When Li3AgLu4Te8 in P-3m1 is calculated with DFT-PBEsol, the mean atomic volume is 26 Å³/atom. We ran PET-MAD-S 1.6 (machine-learned potential) on Cu5Zn2Al in I4/mmm and found that its mean atomic volume is 12 Å³/atom. We ran PET-OMat-S (machine-learned potential) on Al₄Co₆NiCu in I4/mmm and found that its mean atomic volume is 11 Å³/atom. When Hf₂TiW₂N₅ in Imm2 is calculated with SevenNet-0 (machine-learned potential), the mean atomic volume is 11 Å³/atom.